Calculated properties

| Compound | Symmetry | System | Functional | Remark | Result | measured |
|---|---|---|---|---|---|---|
| LiSbSe$_2$ | P4/nmm | two-dimensional (2D) nanosheet, 1 ML | HSE06 | doubtful: the gap is so narrow that the bands may be crossed or inverted | calculated band gap 0.08 eV | - |
| (010)-oriented AuCuSn$_2$ surface | Imm2 | film thickness 10.7 Å | PBE | - | workfunction 4.42 eV | - |
| HfTaNb$_4$N$_6$ | Pm | neutral nitrogen vacancy (VN) (next to 1 Hf, 3 Nb and 2 Ta), relative to the pure elements, supercell of 24 atoms | PET-MAD-S 1.6 (machine-learned potential) | - | defect formation energy 2.17 eV | - |
| (110)-oriented B3 MgO surface | - | film thickness 21.2 Å | r2SCAN | - | electron affinity (EA) 2.15 eV | MgO (rocksalt, Fm-3m): electron affinity = 0.85 eV (300 K) |
| Ag2NiSn | - | (100) film, about 9 Å thick (on the ordered crystal's own axes) | PBEsol | doubtful | N(E) within ~0.2 eV of E$_F$ 0.561 states/eV per atom | - |
| PbGe$_3$Te$_4$ | Cm | - | r2SCAN | - | lattice parameter along the a axis 7.884 Å; lattice parameter b 4.278 Å; unit-cell parameter c 14.53 Å; D$_{calc}$ 6.500 g/cm³; mean NN distance 2.846 Å; average distance between Pb and its 6 nearest neighbours 3.260 Å | - |
| (110)-oriented rocksalt PbSe surface | Fm-3m | film thickness 8.6 Å | HSEsol | - | calculated band gap 1.59 eV | bulk PbSe (Fm-3m): band gap = 0.27 eV (approximate) |
| TaMoN$_2$ | P-3m1 | - | SevenNet-l3i5 (machine-learned potential) | - | heat of formation -0.54 eV atom⁻¹ | - |
| PbCdSSe | P63mc | (10-10) surface, 7.1 Å film | PET-OMat-S (machine-learned potential) | - | surface energy 0.10 J/m^2 | - |
| Ba$_2$Pb$_2$Hf$_2$ZrTiO$_{12}$ | Fmmm | - | SevenNet-l3i5+D3(BJ) (machine-learned potential) | - | max. Γ phonon freq. (computed cell) 807.2 cm⁻¹ | - |
| (010)-oriented Ga$_3$AlN$_4$ surface | C2/m | film thickness 4.5 Å | r2SCAN+D4 | - | workfunction 4.70 eV | Al0.25Ga0.75N (alloy, P63mc): work function = 3.2 eV (film, (0001) face, Si-doped n-type, Al/Ga-polarity, 20 nm strained on GaN, cleaned surface, UPS) |
| Ni$_2$B | I4/mcm | - | PBEsol | - | N(E) within ~0.4 eV of E$_F$ 0.613 states/eV per atom | - |